Computed values

PbBrF [P4/nmm] | r2SCAN | high-frequency dielectric constant ε_∞ (r2SCAN) 4.80